Ga4Ge2As4H5BrCl4 [P3m1, #156], gap: HSE06, wavelength: 589, thickness: 500; an independent-particle absorption spectrum with spin-orbit coupling (r2SCAN, with HSE06's shift); calculated height of the onset of absorption above the band gap with spin-orbit coupling: 0.19 eV; refractive index at 589 nm with spin-orbit coupling: 2.64; birefringence at 589 nm with spin-orbit coupling: 0.705